DFT results

DFT-PBEsol predicts that ZnCuAgSiTe$_{4}$ in I$\bar{4}$ has a stiffness matrix element C44 of 28.93 GPa, a Poisson's ratio ν$_{H}$ in the Hill approximation of 0.329, a speed of sound (longitudinal, polycrystalline) of 3.756 km/s, a v$_{t}$ (polycrystal) of 1.896 km/s and a Θ$_{D}$ (elastic) of 209.8 K.